First-principles data

Ba4NTe2 (I4/mmm) by r²SCAN+rVV10 => formation energy per atom -1.4 eV per atom
SrSbAsO6 (P312) by r²SCAN => formation energy per atom -2.0 eV per atom
monoclinic C$_{22}$H$_{14}$Br$_2$F$_4$N$_6$O$_2$Zn (C2) by r²SCAN+rVV10 => formation energy per atom -0.3 eV per atom
monoclinic NpScLi$_2$S$_4$ (P2/m) by r²SCAN => formation energy per atom -1.9 eV per atom
RaGd2F8 (C2/m) by r²SCAN => formation energy per atom -4.3 eV per atom
LiCu2AsS4 (I-42m) by r²SCAN => formation energy per atom -0.5 eV per atom
Ag2CrO5 (C2/c) by r²SCAN => formation energy per atom -0.9 eV per atom
monoclinic Ga$_2$MgBa$_2$ (C2/m) by r²SCAN => formation energy per atom -0.4 eV per atom
hexagonal Ni$_3$CaB$_2$ (P6$_4$22) by r²SCAN => formation energy per atom -0.4 eV per atom
hexagonal CsGa$_3$Se$_2$O$_6$F$_6$ (P6$_3$mc) by r²SCAN => formation energy per atom -2.1 eV per atom
cubic Cu$_3$Nb$_3$C (Fd$\bar{3}$m) by r²SCAN => formation energy per atom -0.2 eV per atom
monoclinic Fe$_2$NiCsCl$_8$ (C2/m) by r²SCAN+U+rVV10 => formation energy per atom -1.2 eV per atom
monoclinic PaScK$_2$S$_4$ (P2/m) by r²SCAN => formation energy per atom -1.9 eV per atom
trigonal FeGeSbO$_6$ (P$\bar{3}$1c) by r²SCAN+U => formation energy per atom -1.7 eV per atom
monoclinic Sc$_4$GePSe$_2$ (P2/m) by r²SCAN => formation energy per atom -1.6 eV per atom
monoclinic CuNa$_2$P$_4$O$_{12}$ (C2/c) by r²SCAN => formation energy per atom -2.2 eV per atom